DFT results

monoclinic NbO4Tl (space group #13) by a calculation of effective masses (r2SCAN on HSE06's structure, without spin-orbit coupling) => hole effective mass in the lightest direction 1.47 m0, maximum eigenvalue of the hole effective-mass tensor 3.23 m0, VB1–VB2 splitting at the VBM 0.11 eV, minimum energy separation to the next conduction band for states near the CBM 0.20 eV, smallest energy separation to the next band among states near the valence band maximum 0.00 eV
tetragonal BiBrO by a calculation of effective masses (r2SCAN on HSE06+D3's structure, without spin-orbit coupling) => hole effective mass in the lightest direction 0.75 m0, maximum eigenvalue of the hole effective-mass tensor 4.26 m0, VB1–VB2 splitting at the VBM 0.47 eV, minimum energy separation to the next conduction band for states near the CBM 0.49 eV, smallest energy separation to the next band among states near the valence band maximum 0.10 eV
tetragonal Li2S4SiZn (space group #82) by a calculation of effective masses (r2SCAN on HSE06's structure, without spin-orbit coupling) => hole effective mass in the lightest direction 1.01 m0, maximum eigenvalue of the hole effective-mass tensor 1.99 m0, VB1–VB2 splitting at the VBM 0.30 eV, minimum energy separation to the next conduction band for states near the CBM 0.47 eV, smallest energy separation to the next band among states near the valence band maximum 0.20 eV
Ba2HfPoO6 (space group R-3) by a calculation of effective masses (r2SCAN on HSE06's structure, without spin-orbit coupling) => hole effective mass in the lightest direction 0.46 m0, maximum eigenvalue of the hole effective-mass tensor 0.55 m0, VB1–VB2 splitting at the VBM 1.89 eV, minimum energy separation to the next conduction band for states near the CBM 0.18 eV, smallest energy separation to the next band among states near the valence band maximum 1.60 eV
CdGaPS (space group Cc) by a calculation of effective masses (r2SCAN on HSE06's structure, without spin-orbit coupling) => hole effective mass in the lightest direction 0.39 m0, maximum eigenvalue of the hole effective-mass tensor 2.19 m0, VB1–VB2 splitting at the VBM 0.12 eV, minimum energy separation to the next conduction band for states near the CBM 0.98 eV, smallest energy separation to the next band among states near the valence band maximum 0.05 eV, average effective mass of the heavier carrier (r2SCAN) 0.79 m0
orthorhombic BaCaO6Sn2 (space group #26) by a calculation of effective masses (r2SCAN on HSE06's structure, without spin-orbit coupling) => hole effective mass in the lightest direction 2.41 m0, maximum eigenvalue of the hole effective-mass tensor 2.97 m0, VB1–VB2 splitting at the VBM 0.00 eV, minimum energy separation to the next conduction band for states near the CBM 2.72 eV, smallest energy separation to the next band among states near the valence band maximum 0.00 eV, absolute CBM offset between spin channels 0.00 eV
Sr3PbSe3S (space group Pm-3m) by a calculation of effective masses (r2SCAN on HSE06's structure, without spin-orbit coupling) => hole effective mass in the lightest direction 0.19 m0, maximum eigenvalue of the hole effective-mass tensor 0.19 m0, VB1–VB2 splitting at the VBM 1.18 eV, minimum energy separation to the next conduction band for states near the CBM 0.00 eV, smallest energy separation to the next band among states near the valence band maximum 1.06 eV, absolute CBM offset between spin channels 0.00 eV
NaCuZrSe3 (space group Cmcm) by a calculation of effective masses (r2SCAN on HSE06's structure, without spin-orbit coupling) => hole effective mass in the lightest direction 0.20 m0, maximum eigenvalue of the hole effective-mass tensor 40.74 m0, VB1–VB2 splitting at the VBM 0.25 eV, minimum energy separation to the next conduction band for states near the CBM 0.00 eV, smallest energy separation to the next band among states near the valence band maximum 0.19 eV, absolute CBM offset between spin channels 0.00 eV